Simulation summary

| Compound | System | Method | Remark | ¹¹⁵In quadrupolar coupling constant C_Q [MHz] | Electric field gradient asymmetry parameter |
|---|---|---|---|---|---|
| non-crystalline InGaZnO4 formed by cooling at 270 kelvin per picosecond | In atom (bonded to 5 O; 3.70 Å from the defect) at an O vacancy holding two H (charge 0; as two H on metals; the missing O was bonded to 3 Zn; nearest metals Zn at 1.6 Å, Zn at 2.1 Å, Zn at 2.3 Å, Zn at 3.1 Å and In at 3.7 Å) | r2SCAN | such values missed their lab check, which had only other elements; a learned potential made the glass | -153 | 0.63 |